DFT results

r2SCAN+U predicts that CaNi2RuO6 (#146) has a nearest neighbours (Ni–O) of 1.94 Å, a nearest neighbours (Ru–O) of 1.95 Å and a nearest neighbours (Ca–O) of 2.23 Å.

r2SCAN meta-GGA predicts that RhSnF6 (#2) has a mean electron effective mass of 2.70 electron masses.